Simulation summary

crystal  system  functional  remark  result
PhSH adsorbed on amorphous SiO2 with 2.1 OSiMe3 and 2.1 OH per nm²  molecular adsorption, coverage 0.69 nm⁻²  RPBE-D3//r2SCAN+rVV10  not checked against measurements; one small patch, and a learned potential made the glass  E_ad (negative values indicate attraction to the surface) -0.56 eV
SiH3Cl adsorbed on Si(111), with one H on each top Si atom  coverage 0.87 per nm², intact  rev-vdW-DF2//r2SCAN+rVV10  not checked against measurements  E_ad (negative values indicate attraction to the surface) -0.20 eV
WCl5 adsorbed on a free-standing hexagonal BN monolayer  molecular adsorption, coverage 0.74 nm⁻²  HSE06-D3//r2SCAN+rVV10  not checked against measurements  E_ad (negative values indicate attraction to the surface) -0.59 eV
octafluorocyclobutane adsorbed on hydroxylated α-Al2O3(0001), with 15.3 bridging OH per nm²  molecular adsorption, coverage 0.73 nm⁻²  RPBE-D3//r2SCAN+rVV10  not checked against measurements  E_ad (negative values indicate attraction to the surface) -0.32 eV
(2,4-dimethylpentadienyl)(ethylcyclopentadienyl)ruthenium adsorbed on Ru(0001), with a quarter layer of O in hcp hollows (2×2)  coverage 0.99 per nm², intact  rev-vdW-DF2  not checked against measurements  E_ad (negative values indicate attraction to the surface) -1.29 eV
TaCl5 adsorbed on bare monoclinic HfO2(-111)  coverage 0.76 per nm², intact  r2SCAN+rVV10  not checked against measurements  E_ad (negative values indicate attraction to the surface) -3.50 eV
MoF6 on B/Mo(110) at an B precoverage of 23.2 atoms/nm²  slab cell with a surface area of 1.12 nm²  optB88-vdW//rev-vdW-DF2  the same calculation in rev-vdW-DF2 missed its lab check on clean surfaces  adsorption energy, with more negative values meaning stronger binding -0.53 eV
atomic bromine on the bare germanium (100) surface with p(2×2) tilted dimers  surface concentration 0.78E14 cm-2  RPBE-D3//r2SCAN+rVV10  the same calculation in r2SCAN+rVV10 missed its lab check  E_ad (negative values indicate attraction to the surface) -2.69 eV; adsorption energy relative to ½ Br2 -1.57 eV
SiF4 on the wurtzite ZnO(10-10) facet, hydroxylated with 3.0 terminal and 3.0 bridging OH per nm² and carrying 3.0 H2O per nm²  molecular adsorption, coverage 0.75 nm⁻²  r2SCAN+rVV10  not checked against measurements  E_ad (negative values indicate attraction to the surface) -0.97 eV
SiHBr3 on Si-terminated tetragonal MoSi2(112)  -  RPBE//rev-vdW-DF2  the same calculation in rev-vdW-DF2 missed its lab check  adsorption energy, with more negative values meaning stronger binding 0.24 eV; formation energy relative to HBr(g), SiH4(g) and H2(g) -1.82 eV
SiH4 on the Co/Si-terminated (100) surface of CoSi at an initial Cl coverage of 8.5 atoms nm⁻²  slab cell with a surface area of 1.17 nm²  RPBE//rev-vdW-DF2  the same calculation in rev-vdW-DF2 missed its lab check on clean surfaces; the surface itself rearranges  adsorption energy, with more negative values meaning stronger binding 0.10 eV
O3 on non-crystalline Si3N4 with surface densities of 4.3 NH2 and 4.3 NH per nm²  molecular adsorption, coverage 0.86 nm⁻²  rev-vdW-DF2//r2SCAN+rVV10  not checked against measurements; one small patch, and a learned potential made the glass; the surface is metastable, as it has a lower form; at best metastable, as a reacted form is lower in r2SCAN+rVV10  E_ad (negative values indicate attraction to the surface) -1.25 eV